{"compound": "Mn1 Pt6 Sc4 Ti1", "space_group": "P-3m1, No. 164", "method": "PET-OMat-S (machine-learned potential)", "cell volume per atom [A^3/atom]": 17.1}
{"compound": "Ir1 O1 Sr6", "space_group": "P-31m, No. 162", "system": "+1.6% [0001] uniaxial strain", "method": "r²SCAN+SOC", "DOS near E_F (about ±0.2 eV) [states/eV per atom]": 0.647, "energy relative to the unstrained structure [meV atom⁻¹]": 1.986, "uniaxial stress σ (positive in tension) [GPa]": 0.938}
{"compound": "MnPd", "space_group": "P4/mmm", "method": "PBEsol", "net magnetization [μ_B/atom]": 0.00}
{"compound": "Cr1 O6 W1", "space_group": "P4/nmm, No. 129", "system": "P = 15 GPa", "method": "CHGNet 0.3.0 (machine-learned potential)", "cell volume per atom [A^3/atom]": 12.6}
{"compound": "Ba3 Fe2 Se9 Sr1", "space_group": "P3m1, No. 156", "system": "P = 1.5 GPa", "method": "LDA", "remark": "not the ground state", "net magnetization [μ_B/atom]": 0.01}
{"compound": "In1 O3 Sb1", "space_group": "Cm, No. 8", "method": "OFR2", "average electron effective mass [m₀]": 0.45}
{"compound": "Ca1 O6 Pd2 Sr1", "space_group": "Amm2, No. 38", "system": "-2.4% [010] uniaxial strain", "method": "TASK", "remark": "doubtful", "average electron effective mass [m₀]": 1.52}
{"compound": "Ba3SrTa2O9", "space_group": "P63/m", "method": "r2SCAN", "remark": "doubtful", "hole effective mass (harmonic mean over directions) [m₀]": 4.650}
{"compound": "Ta3N5", "space_group": "Cmcm", "system": "+3% uniaxial strain along [001]", "method": "GLLB-SC", "average electron effective mass [m₀]": 0.53}
{"compound": "F1 La1 Se1", "space_group": "P63/mmc, No. 194", "system": "+1% isotropic strain within the (0001) plane", "method": "PET-OMat-S (machine-learned potential)", "energy relative to the unstrained structure [meV atom⁻¹]": 2.359, "mean in-plane normal stress in the tension-positive convention [GPa]": 1.712}
{"compound": "Cs1 F6 Ga1 Hg1", "space_group": "P312, No. 149", "method": "HSE06", "computed VBM–CBM gap [eV]": 5.18}
{"compound": "NaBaCoH6", "space_group": "F-43m", "method": "PBEsol", "G_VRH [GPa]": 16.80, "VRH Young's modulus [GPa]": 43.82, "C11 [GPa]": 67.08, "C12 [GPa]": 22.37, "C44 [GPa]": 13.86}